First-principles data

Q: What does PBEsol give for Ca2CuAuZn4Sn2 [Amm2]?
A: The mean distance from Cu to its 5 nearest neighbours is 2.455 Å.